Calculated properties

r2SCAN ΔSCF predicts that a Ga atom (neighbours O at 1.83, 1.86 and 1.93 Å; H at 1.59 Å; nearest metal Ga at 3.12 Å; 1.59 Å from the defect) at an O vacancy holding one H (charge +1; as H on metal; the missing O was bonded to 2 In, 1 Ga and 1 Zn; nearest metals Ga at 1.8 Å, Zn at 2.2 Å, In at 2.6 Å, In at 2.8 Å and Ga at 3.3 Å) in a-InGaZnO4 (cooling rate 270 K/ps) (remark: not checked against measurements; a learned potential made the glass; without the cell's charged background, about 0.2 eV higher per unit of positive charge) has a core-level Ga 2p binding-energy shift (relative to its element's mean in the defect-free film) of 0.19 eV.